Compound, Space group, Case, Method, Remark, Result
"layered hexagonal GaN alloyed with Mg and Ta (25% and 12.5% of the cation sublattice, respectively), flat layers imposed", -, "fully relaxed Ga30Mg12Ta6N48 supercell, one special quasi-random structure", r2SCAN+rVV10, -, effective coordination number of Ga 4.1; mean bond length of Ga 1.991 Å; effective coordination number of Ta 4.4; mean bond length of Ta 2.002 Å; effective coordination number of Mg 4.5; mean bond length of Mg 2.098 Å
O-site Cl in amorphous In-Zn mixed oxide ([In]:[Zn] = 2:1), -, "O site with In nearest neighbors at 2.07, 2.15, 2.23 and 2.52 Å before doping, E_C − E_F = 0, energies referred to ½Cl2 and ½O2", HISS, "a learned potential made the glass; not checked against measurements; one site in one model; the ion has left its site, so it's more like an interstitial near a neutral vacancy; includes a lasting rearrangement of the glass", formation energy (charge -1) 2.73 eV
"Ge–Tl pair (neutral atoms, isolated)", -, "lowest state found, referenced to the free atoms", scalar-relativistic ωB97M-V, not checked against measurements, interaction energy (0.35 Å apart) 8949.0 eV; interaction energy (0.4 Å apart) 6165.2 eV; interaction energy (0.45 Å apart) 4361.2 eV; interaction energy (0.5 Å apart) 3116.0 eV; interaction energy (0.6 Å apart) 1645.0 eV; interaction energy (0.7 Å apart) 935.5 eV
zinc-blende GaP, F-43m, "O on P's site, charge 0, spin 1/2, about C3v symmetry, nucleus: Ga with 3 P at 2.36 Å, with the most spin", PBEsol on HSE06 geometries, the isotropic part lacks core polarization, isotropic ⁶⁹Ga hyperfine coupling a 1204 MHz; axial ⁶⁹Ga hyperfine coupling b (A∥ = a + 2b) 64.6 MHz
free-standing graphene with a Stone-Wales defect, -, in a periodic sheet of 72 atoms, r2SCAN+rVV10, -, net spin moment 0.00 μB; radius of the widest straight channel through the sheet (to the nuclei) 1.50 Å; out-of-plane buckling 1.26 Å; largest displacement of an atom as the defect relaxes 0.67 Å
gaseous RuH2(PF3)2, -, name: dihydridobis(trifluorophosphine)ruthenium, binary-encounter-Bethe (BEB) theory on Hartree-Fock orbitals with an ωB97M-V threshold, not checked against measurements; Hartree-Fock's electronic state may differ from DFT's, total electron-impact ionization cross section at 70 eV 15.2 Å²; total electron-impact ionization cross section at 100 eV 15.9 Å²; total electron-impact ionization cross section at 200 eV 14.1 Å²; total electron-impact ionization cross section at 500 eV 9.06 Å²; total electron-impact ionization cross section at 1000 eV 5.71 Å²
elementary step CHC* → C2* + H* at the Al/Rh-terminated (110) surface of RhAl, -, -, rev-vdW-DF2, -, C-H distance in the transition state (breaking bond) 1.57 Å; magnitude of the transition state's imaginary frequency (rigid slab) 1044 cm-1; net Bader charge on the adsorbate in the transition state -1.27 e; zero-point correction to the forward barrier -0.14 eV
amorphous MoO3 with 4.1 OH per nm² (a model of molybdenum's native oxide), -, "reaction O-[C3H9Si]* + Hf(NMe2)4 → O-Hf(NMe2)3* + [C3H9Si]NMe2 (Hf(NMe2)4 = tetrakis(dimethylamido)hafnium) at a full inhibitor layer of (dimethylamino)trimethylsilane (bound by SiMe3(NMe2) + H* → SiC3H9* + C2H7N; 2.7 per nm²), 1.46 nm² cell, gas at 10 Pa", transition-state theory on r2SCAN+rVV10, "not checked against measurements; a structure isn't fully relaxed; from a constrained structure, not a true saddle; its electronic state is in doubt; one patch of a glass that a learned potential made; with estimated vibrations", "log10 of the net rate per site in s⁻¹, ignoring competing reactions (150 °C) -21.7; log10 of the net rate per site in s⁻¹, ignoring competing reactions (250 °C) -18.2; log10 of the net rate per site in s⁻¹, ignoring competing reactions (350 °C) -15.8"
Pca2₁ Hf0.5Zr0.5O2, -, "Hf16Zr16O64 SQS (one configuration), (001) film, in-plane strain -2% biaxial, single domain, long axis labelled 1, polarization axis labelled 3 with its sense taken from the fluorite parent", r²SCAN, not checked against measurements, elastic constant C11 455 GPa; elastic constant C22 414 GPa; elastic constant C33 426 GPa; elastic constant C23 152 GPa; elastic constant C13 138 GPa; elastic constant C12 197 GPa
amorphous oxide of Ga and Zn in the atomic ratio 5:1, -, "O atom (bonded to 2 Ga and 1 Zn; 3.02 Å from the defect) at an O vacancy (charge +2; the missing O was bonded to 2 Ga and 2 Zn; nearest metals Ga at 2.2 Å, Ga at 2.4 Å, Zn at 2.5 Å, Zn at 2.7 Å and Ga at 3.0 Å)", LAK on r2SCAN geometries, such values missed their lab check; a learned potential made the glass; includes a lasting rearrangement of the glass, quadrupole coupling C_Q of ¹⁷O 5.04 MHz
amorphous oxide of In and Zn in the atomic ratio 5:1, -, "O atom (bonded to 3 In at 1.99 to 2.11 Å), non-defective cell, melt-quench realization 2", HSE06 on r2SCAN geometries, such values missed their lab check; a learned potential made the glass, quadrupole coupling C_Q of ¹⁷O 5.00 MHz
cubic yttrium oxide, #206, "V(O)-Si(Y) associate, ground-state structure at each charge state q", DD-r2SCAN, not checked against measurements, "lowest principal value of the elastic dipole (positive if it expands the crystal) (charge +3, Fermi level at the valence band top) -16.0 eV; middle principal value of the elastic dipole (positive if it expands the crystal) (charge +3, Fermi level at the valence band top) -8.3 eV; highest principal value of the elastic dipole (positive if it expands the crystal) (charge +3, Fermi level at the valence band top) -3.8 eV"